First-principles data

1. C$_6$H$_6$CuN$_8$O$_4$ [P2$_1$/c, No. 14], (001) surface, terminated by N (out of ON$_2$), with N, CH, ON (out of ON$_2$) and N beneath, from the bulk band edges: HSE06 IP 8.29 eV
2. Sc5Ge1.5Si1.5 [P63/mcm], random alloy: r2SCAN cell volume per atom 19.9 Å³ per atom
3. zinc-blende cadmium selenide [F-43m, No. 216], Cd-on-Se antisite defect, optimal growth conditions for forming the defect: r2SCAN+rVV10 with HSE06 band edges formation energy E$_f$ of the defect with charge +2 for a Fermi level at the top of the valence band -0.18 eV
4. BaCr0.75Co0.25P2O7 [P-1], random alloy: r2SCAN+U mixing energy 1.5 meV atom⁻¹, interaction parameter Ω 0.087 eV per shared site, net spin magnetic moment per atom 0.00 Bohr magnetons per atom, mass density 4.17 g/cm³, relative volume deviation from Vegard's law 0.2 %
5. Cs2Zn(N3)4 [Pca21], (010) surface, ending in Cs (out of Cs2N2) over half a plane of N, half a plane of N, half a plane of N, CsN2 (out of Cs2N2) and N: r2SCAN change in distance of the outermost Cs atoms from the slab midplane on relaxation -0.50 angstrom
6. Zn$_2$SnSiAs$_4$ [I-4, No. 82], (001) surface, terminated by a half layer of ZnSn, with 2 As beneath, from the bulk band edges: HSE06 EA 3.29 eV
7. BaMg$_2$P$_2$ [P-3m1, No. 164], Li at the Mg position: r2SCAN+rVV10 with HSE06 band edges (remark: further charges may be stable) acceptor ionization energy (0/−) 0.26 eV, E$_c$ − ε(0/−) 1.53 eV
8. C2H5NaO6P2Zn [P21/c], S on O's site, site 4e at 0.43 0.08 0.14: r2SCAN+rVV10 with HSE06 band edges full width at half maximum of the emission band at room temperature for electron capture at charge +1 0.72 eV
9. CsCl-type LaHg [Pm-3m, No. 221], (111) surface, terminated by a half layer of Hg, with La beneath: r2SCAN E$_{vac}$ − E$_F$ 3.03 eV
10. SrCa$_3$Hf$_4$O$_{12}$ [Pm, No. 6], Hf-on-Ca antisite defect, site 1a: 0.48 0 0.51: r2SCAN with HSE06 band edges (remark: further charges may be stable) 0–0 transition energy for hole capture starting from charge state +1 5.37 eV, Franck–Condon shift for hole capture at charge +1 1.14 eV, mean phonon energy ħω for hole capture at q = +1 59 meV, Huang–Rhys factor (lower bound) for hole capture in the +1 charge state 19.4, ΔE$_b$ (classical, nonradiative hole capture, q = +1) 3.93 eV, photoluminescence peak energy for radiative recombination of a valence-band hole with the defect in charge state +1 4.23 eV
11. TaVO$_5$ [P2$_1$/c, No. 14], O vacancy, at (0.01, 0.52, 0.26) on a 4e lattice site: HSE06 (remark: further charges may be stable) ε(2+/+) − E$_v$ 2.98 eV, E$_c$ − ε(2+/+) 0.62 eV
12. ZrCu$_4$Ag [F-43m, No. 216], (110) surface, ZrCu$_2$Ag-terminated, with 2 Cu beneath: r2SCAN E$_{vac}$ − E$_F$ 3.89 eV
13. VFe4AlSi2 [R-3m], (10-11) surface, ending in Fe over Si, Fe and V, from the bulk band edges: r2SCAN EA 3.59 eV
14. CoPtF$_6$ [R-3, No. 148], (01-12) surface, F-terminated, with 2 F beneath: r2SCAN+U change in distance of the outermost F atoms from the slab midplane on relaxation 0.02 angstrom
15. CaLaNiSi [R3m, No. 160]: r2SCAN+rVV10 layer thickness between outermost atomic planes 3.73 angstrom, layer strain upon isolation from the bulk 0.9 %, center-to-center distance between adjacent layers in the bulk 7.62 angstrom, distance of closest approach between atoms of different layers 4.40 angstrom
16. BP$_{0.892}$As$_{0.108}$ [F-43m, No. 216], random mixed crystal: r2SCAN mixing energy 4.5 meV atom⁻¹, interaction parameter Ω 0.094 eV per shared site, mass density 3.25 g/cm³, relative volume deviation from Vegard's law -0.1 %